Calculated properties

N on O's site in amorphous In-Zn oxide (In:Zn = 1:5), at an O site originally bonded to Zn at 2.08 Å, Zn at 2.08 Å, In at 2.20 Å, In at 2.31 Å | HSE06 (relaxed in HSE06) (remark: a learned potential made the glass; not checked against measurements, and a related check on crystals missed; one site in one model) | transition level below conduction band (+1/0) 0.62 eV | transition level below conduction band (0/-1) 0.88 eV | transition level above valence band (+1/-1) 1.38 eV | transition level above valence band (+1/0) 1.51 eV | transition level above valence band (0/-1) 1.25 eV
W (Pm3̄n), interstitial oxygen (Oᵢ) diffusion, O₂ atmosphere at 1 bar, treated as a dilute solid solution with no compound precipitation | r²SCAN+rVV10 + harmonic transition-state theory on rescaled r²SCAN geometries and vibrations (remark: the same calculation in r2SCAN missed its lab check on diffusivities) | log10 of the permeability in atoms/(m s) (800 °C) 13.8
loss of one H atom from adsorbed CHCHCCH to the Co/Si-terminated CoSi₂(110) surface, leaving CHCHCC* and H* | RPBE//rev-vdW-DF2 (remark: not checked against measurements) | reaction energy (each species adsorbed separately) 1.00 eV
low-density non-crystalline InGaZnO₄ (mass density 5.24 g/cm³), Zn atom (bonded to 4 O; 3.84 Å from the defect) at an O vacancy (charge +2; the missing O was bonded to 2 In and 1 Ga; nearest metals In at 2.4 Å, Ga at 2.5 Å, In at 2.6 Å, Ga at 3.2 Å and In at 3.4 Å) | LAK on r²SCAN geometries (remark: such values missed their lab check; a learned potential made the glass) | quadrupole coupling C_Q of ⁶⁷Zn 24.7 MHz
the reaction MoO2Cl2* + B* → MoO2Cl* + BCl* on Mo(110) | RPBE//rev-vdW-DF2 | activation barrier from the separately adsorbed reactants 0.93 eV
amorphous In-Ga-Zn oxide (In:Ga:Zn = 5:1:6), Zn atom (bonded to 4 O at 1.95 to 2.09 Å), defect-free, quenched sample 1 | LAK on r²SCAN geometries (remark: such values missed their lab check; a learned potential made the glass) | quadrupole coupling C_Q of ⁶⁷Zn 22.2 MHz
nitrogen ingress at the (111) face of iridium, adsorbed nitrogen at 10.3 atoms per nm² (6 per cell), only the most loosely bound atom leaving the adlayer, from its most favorable surface site to its most favorable site at most 2.15 Å below the surface | RPBE on rescaled rev-vdW-DF2 geometries (remark: not checked against measurements; metastable, as a structure with two adatoms bonded lies lower) | overall barrier (without zero-point energy) 2.62 eV
gaseous WOCl2, name: dichlorooxotungsten | ωB97M-V//ωB97X-D3(BJ) (remark: not checked against measurements; a ground state's spin is unsure) | vertical ionization energy 9.09 eV | adiabatic ionization energy 8.79 eV | vertical electron affinity 1.96 eV | adiabatic electron affinity 2.02 eV
amorphous SiO₂/amorphous InGaZnO₄ heterostructure, O atom (bonded to 1 H at 0.98 Å, 1 Zn at 2.09 Å and 2 In at 2.23 to 2.26 Å; bonded to the added H; 2.5 Å into the amorphous InGaZnO4 from the interface) at a Ga vacancy with added H (charge -2; 2.9 Å into the amorphous InGaZnO4 from the interface) in a stack | HSE (remark: one small model of the interface; includes a wider rearrangement of the stack) | intrinsic-atomic-orbital (IAO) charge of O (ground state) -0.85 e
gaseous MoCp2(OMe), name: bis(cyclopentadienyl)(methoxo)molybdenum | PBE0-D3(BJ)//ωB97X-D3(BJ) (remark: not checked against measurements) | vertical ionization energy 6.00 eV | adiabatic ionization energy 5.50 eV | vertical electron affinity 0.40 eV | adiabatic electron affinity 0.77 eV | anion vertical detachment energy 0.97 eV
Si0.5Ge0.5(100)-(2×1), with one H on each dimer atom, etch step (*Ge)Ge(OH)3 + H2O(g) → *GeH + Ge(OH)4(g) (H2O breaking the last Ge-Ge back bond; once the site has reacted with 2 H2O), 1.22 nm² cell | transition-state theory on rev-vdW-DF2//r²SCAN+rVV10 (remark: r2SCAN+rVV10 missed its lab check on barriers; one random arrangement of the alloy) | log10 of the rate of crossing the barrier in s⁻¹ (from the gas at 1 Torr, per free site, 25 °C) -19.0 | log10 of the rate of crossing the barrier in s⁻¹ (from the gas at 1 Torr, per free site, 250 °C) -10.2 | log10 of the rate of crossing the barrier in s⁻¹ (from the gas at 1 Torr, per free site, 600 °C) -5.4 | log10 of the rate constant of crossing the barrier in s⁻¹ (from the adsorbed state, 25 °C) -15.0 | log10 of the rate constant of crossing the barrier in s⁻¹ (from the adsorbed state, 250 °C) -3.6 | log10 of the rate constant of crossing the barrier in s⁻¹ (from the adsorbed state, 600 °C) 2.4
C overlayer of adatoms on Si-terminated NiSi₂(111), surface cell area 1.15 nm² | rev-vdW-DF2 (remark: not checked against measurements; the surface itself rearranges; may be far too high, as forms that rebuild the surface were set aside) | mean formation energy per adsorbate (7.8 per nm², against CH4(g) and H2(g)) 2.41 eV
Si-terminated MnP-type RhSi(011) with one Si atom replaced by N at a depth of 4.2 Å, b < a < c setting, N relaxes off-site | rev-vdW-DF2 | height of N above the clean surface's top atoms -4.23 Å | displacement of N from the lattice site 0.88 Å | distance from N to the nearest Si 1.88 Å | distance from N to the nearest Rh 2.27 Å | Bader charge of N -1.50 e | largest displacement of a host atom 0.24 Å
(101) surface of α-cristobalite SiO₂ with a single-silanol density of 4.9 nm⁻², C atom (in C4H9AlO; bonded to 3 H and Al) of the adsorbed product of the step O-AlMe(OiPr)* + H → O-AlMe(OCMe2)* + H2 (earlier: AlMe2(OiPr) monomer binds at O-H and loses Me as CH4), adsorbate coverage of 0.61 per nm² | r²SCAN+rVV10 (remark: the product may have lower forms) | bond length C-H 1.09 Å | bond length C-Al 1.94 Å | height above the adsorbate-free surface's top heavy atom 2.3 Å
bare TiSi₂ (001) substrate (C54 phase), O atom (bonded to H and C, and to Ti of the surface) of intact adsorbed MeOH, adsorbate coverage of 0.64 per nm² | r²SCAN ΔSCF on r²SCAN+rVV10 geometries (remark: its lab check passed, but had no case like this; the thin slab distorts; the surface is metastable, as it has a lower form) | core-level O 1s binding energy (from the Fermi level, calibrated to one measured line) 534.36 eV
W native oxide, modeled as a-WO₃ with 4.1 OH/nm², reaction Ru(tmm)(CO)3 → Ru(tmm)(CO)2* + CO (Ru(tmm)(CO)3 = tricarbonyl(trimethylenemethane)ruthenium), 1.46 nm² supercell | r²SCAN+rVV10 (remark: one patch of a glass that a learned potential made) | Bader charge of the reacting O atom at the transition state -0.91 e | Bader charge of the reacting Ru atom at the transition state 0.91 e | Bader charge of the reacting C atom at the transition state 1.14 e
CuAu-type InGaAs₂, point defect Ga_As, In and Ga in alternate (001) planes (the real alloy is mostly random), charge 0, atom: As with 2 Ga at 2.50 to 2.51 Å and 2 In at 2.68 to 2.74 Å, 3.9 Å from the defect | r²SCAN ΔSCF (remark: such values missed their lab check; one k-point can split like atoms by about 0.3 eV) | core-level As 3d binding-energy shift (relative to the perfect crystal) 0.11 eV | initial-state part of the As 3d shift (relative to the perfect crystal) 0.27 eV | final-state (screening) part of the As 3d shift (relative to the perfect crystal) -0.16 eV
corundum (Al₂O₃), point defect Fe_Al | DD-RSH-CAM (remark: this method missed its lab check on levels) | zero phonon line (hole capture at charge -1) 5.83 eV | relaxation energy (hole capture at charge -1) 1.25 eV | mean phonon energy (hole capture at charge -1) 90 meV | lower bound on the Huang Rhys factor (hole capture at charge -1) 13.8 | classical barrier to nonradiative capture (hole capture at charge -1) 4.23 eV | emission peak if radiative (hole capture at charge -1) 4.59 eV
am-HfO₂ with a surface OH concentration of 6.7 per nm², surface O atom (bonded to 3 Hf; 3.9 Å below the adsorbate-free surface's top heavy atom) beside reacted F2 (split into 2 × F (on Hf)), adsorbate coverage of 0.84 per nm² | HSE06 ΔSCF on r²SCAN+rVV10 geometries (remark: its lab check passed, but had no case like this; one small patch, and a learned potential made the glass; other products may be lower) | core-level O 1s binding energy (from the vacuum level of the adsorbate-free surface, calibrated to one measured line) 534.21 eV | core-level O 1s binding-energy shift (relative to the substrate's own line) -0.14 eV
surface-bound CH₂CHC on PtSi (011) in the b < a < c axis setting, Si-terminated | optB88-vdW//rev-vdW-DF2 (remark: the same calculation in rev-vdW-DF2 missed its lab check) | formation energy (against CH4(g) and H2(g)) 3.72 eV
gaseous Zn(nBu), name: butylzinc | binary-encounter-Bethe (BEB) theory on Hartree-Fock orbitals with an ωB97M-V threshold (remark: not checked against measurements) | peak total electron-impact ionization cross section 14.1 Å² | electron energy at the peak of the ionization cross section 72 eV
gas-phase dissociative ionization e⁻ + Si(iPr)Cl3 → Si(iPr)Cl2⁺ + Cl + 2 e⁻ | CCSD(T)//ωB97X-D3(BJ) (remark: not checked against measurements) | thermochemical threshold energy at 0 K 11.90 eV
gas-phase dissociation Si(NH2)(NMe2)3 → Si(NMe2)3 + NH2 | ωB97M-V//ωB97X-D3(BJ) (remark: not checked against measurements) | bond dissociation energy at 0 K 4.83 eV
gaseous GeMe2Cl2, name: dichlorodimethylgermane | ωB97M-V//ωB97X-D3(BJ) | Cl 3p share of the orbital emptied by vertical ionization 49 % | C 2p share of the orbital emptied by vertical ionization 40 % | root-mean-square radius of the orbital emptied by vertical ionization 2.2 Å